crystal  case  method  remark  quadrupole coupling C_Q of ²H [MHz]  field-gradient asymmetry η
low-density amorphous InGaZnO4 (5.24 g/cm³)  H atom (neighbours In at 1.79 Å (which has 4 O), Zn at 2.22 Å (4 O), In at 2.27 Å (5 O); nearest O at 2.59 and 2.74 Å) at an O vacancy holding two H (charge +2; as one H on metal and a hydroxyl; the missing O was bonded to 2 In and 2 Zn; nearest metals In at 2.0 Å, In at 2.2 Å, Zn at 2.2 Å, Zn at 2.3 Å and Ga at 3.4 Å)  HSE06 on r2SCAN geometries  such values missed their lab check, which had only other elements; a learned potential made the glass  0.051  0.24